Computed values

Crystal, Case, Functional, Remark, ¹⁷O Fermi contact term [MHz], ¹⁷O dipolar hyperfine coupling T (A∥ = a_iso + 2T) [MHz], ¹⁷O quadrupolar coupling constant C_Q [MHz], Spin-up minus spin-down electron count in the atom's Voronoi cell [electrons]
theta-Al2O3, "pair made of a gallium atom occupying an aluminum lattice site and a fluorine atom occupying an oxygen lattice site, charge 0, spin 1/2, on the Al site with 4 O at a mean 1.77 Å and the O site with 3 Al at a mean 1.83 Å, about Cs symmetry, nucleus: O with 3 Al at 1.76 to 1.88 Å, 3.19 Å from the atom with the most spin, mean of 2 alike", PBEsol on HSE06 geometries, this charge is never the stable one, -23.2, -1.96, 2.89, 0.026
low quartz (SiO2), "rhenium atom occupying a silicon lattice site, charge +1, spin 1, about C2 symmetry, nucleus: O with 2 Si at 1.60 to 1.62 Å, 4.14 Å from the atom with the most spin, mean of 2 alike", DD-PBE0 on HSE06 geometries, -, -0.61, -0.25, -5.31, 0.001